According to PBE, trigonal Mg4GeSiO8 (#156) has a lattice parameter along the a axis of 6.037 Å, a c of 4.906 Å, a density of 3.495 g/cm^3 and a mean NN distance of 1.822 Å.